DFT results

| Crystal | Space group | Case | Method | Remark | Substitution energy [eV] |
|---|---|---|---|---|---|
| RuB2 | Pmmn | Li substituting for Ru, 1 in 8 | PBEsol | - | 2.32 |
| Mg9In2Al | P4/mmm, tetragonal | calcium dopant on a magnesium site (Ca_Mg) (site 1 of 4), 1 in 36 | PBEsol | - | -0.12 |
| Fr2YInI6 | Fm-3m, cubic | bromine dopant on an iodine site (Br_I), 1 in 24 | PBEsol | - | -0.47 |
| MgLa2GeO6 | R-3, rhombohedral | tin dopant on a magnesium site (Sn_Mg), 1 in 4 | mBEEF | doubtful: it includes the strain energy of another functional's geometry | 6.63 |
| In3AlAsSb3 | P3m1, trigonal | tin dopant on an aluminum site (Sn_Al), 1 in 4 | LDA | doubtful: it includes the strain energy of another functional's geometry | 0.61 |
| zinc-blende mercury selenide | - | phosphorus dopant on a mercury site (P_Hg), 1 in 16 | PBEsol | - | 2.18 |
| KIBr6 | C2/m, monoclinic | cesium dopant on a potassium site (Cs_K), 1 in 4 | HSE06 | - | -0.24 |
| Si6C5Ge | C222, orthorhombic | phosphorus dopant on a carbon site (P_C) (site 3 of 3), 1 in 20 | r²SCAN | - | 0.84 |
| ScAg2GaS4 | I-4, tetragonal | lead dopant on a gallium site (Pb_Ga), 1 in 5 | r²SCAN | - | 1.85 |
| NbSi | P213, cubic | tantalum dopant on a niobium site (Ta_Nb), 1 in 16 | PET-OMat-S (machine-learned potential) | - | 0.09 |
| GaAlS3 | R32 | Se substituting for S (site 1 of 2), 1 in 24 | PBEsol | - | 0.50 |
| orthorhombic calcium stannate | - | tantalum dopant on a tin site (Ta_Sn), 1 in 8 | LDA | doubtful: it includes the strain energy of another functional's geometry | -4.09 |
| LaZnIn | P63mc, hexagonal | cadmium dopant on a zinc site (Cd_Zn), 1 in 8 | SevenNet-l3i5 (machine-learned potential) | - | 0.01 |
| Li2O | Fm-3m | Zr substituting for Li, 1 in 32 | LDA | doubtful: it includes the strain energy of another functional's geometry | 6.23 |
| Nb4ZnAlC2 | P-6m2, hexagonal | phosphorus dopant on a carbon site (P_C), 1 in 8 | r²SCAN | - | 1.50 |
| Hf3Zr2C3N2 | Cm | S substituting for C (site 1 of 3), 1 in 9 | PET-OMat-S (machine-learned potential) | - | 0.16 |